{"compound": "low quartz (silicon(IV) oxide)", "system": "(0001)-oriented surface, 12.7 Å thick layer", "method": "DFT (PBE)", "ionization energy [eV]": 8.4, "measured": "SiO2 (amorphous): ionisation energy = 9.4 eV"}
{"compound": "Bi3SbTe6", "space_group": "Cm", "system": "sheet, 2 layers", "method": "HSE06@PBE", "remark": "doubtful", "ionization energy [eV]": 5.1}
{"compound": "β-gallium sesquiselenide (010) surface", "space_group": "No. 9", "system": "5.8 Å thick layer", "method": "HSE06@PBE", "ionization energy [eV]": 6.1}
{"compound": "Sc2GaN3 (100) surface", "space_group": "No. 36", "system": "16.1 Å thick layer", "method": "HSE06 hybrid DFT", "ionization energy [eV]": 3.4}